Calculated properties

DD-PBE0 run on interstitially incorporated H in amorphous In–Ga–Sn–Zn–O (atomic ratio In:Ga:Sn:Zn = 2:1:1:2), 145-atom sample no. 4 (remark: a learned potential made the glass; not checked against measurements) finished: +1/-1 charge-state transition level measured downward from the CBM (each charge at its preferred site, non-hydride configurations excluded at -1) = -0.79 eV, E_c − E(+1/-1), lowest-energy site for each charge state = -0.48 eV
r²SCAN run on O_i defect in amorphous In-Ga oxide, cation ratio In:Ga = 1:1, at a site where it rests at charge 0 as a peroxide ion, with O bonded to Ga at 1.91 Å, In at 2.38 Å, and O bonded to In at 2.12 Å, In at 2.13 Å (remark: a learned potential made the glass; not checked against measurements, and a related check on crystals missed; a single hole may be bound too weakly; one site in one model) finished: transition level ε(0/-) measured down from the CBM = 0.46 eV, transition level ε(-/2-) measured down from the CBM = 0.75 eV, transition level ε(0/-) measured from the VBM = 1.07 eV, transition level ε(-/2-) measured from the VBM = 0.79 eV
HSE06 run on an O vacancy in amorphous In-Ga-Zn oxide (In:Ga:Zn = 2:1:3), mean over 4 sites with 2 In + 2 Zn around the O site (remark: a learned potential made the glass; not checked against measurements; the RPA puts such levels lower in energy; leaves out sites that trap nothing; some of its traps are shallow in r2SCAN, and may ionise in a larger cell) finished: transition level ε(2+/0) measured down from the CBM = -0.02 eV
DD-PBE0 run on an O vacancy in amorphous In-Al-Zn oxide (In:Al:Zn = 3:1:2), mean over sites (remark: a learned potential made the glass; not checked against measurements; some of its traps are shallow in r2SCAN, and may ionise in a larger cell) finished: transition level ε(2+/0) measured down from the CBM = 0.12 eV, position of the +2/0 charge-state transition below the conduction band bottom, once each charge state has taken any downhill hop = -0.06 eV, +2/0 transition level below the conduction band, with both charges kept at one site = 0.32 eV